Computed values

[LDA] Sb2Se2Te, sheet, two layers, turned 180°, Se over Se: theoretical band gap = 0.57 eV
[HSE06@PBE] In2MgZnSi2N6 in P1, 1 + 1 superlattice: theoretical band gap = 3.06 eV
[r2SCAN+rVV10] LiBiO3 in R-3c: theoretical band gap = 0.79 eV; vs experiment: LiBiO3 (Pccn): optical gap = 1.8 eV (diffuse reflectance)
[HSE06@PBE] platinum dioxide (PtO2), isolated sheet, 2L, θ = 0°, O aligned over a deeper O atom: theoretical band gap = 3.00 eV